Task: estimate the HSE06 result for triclinic C12H10BiI3N2 (space group P-1).
Answer: calculated least direct gap 2.74 eV, calculated band gap with spin-orbit coupling 2.48 eV and calculated least direct gap with spin-orbit coupling 2.48 eV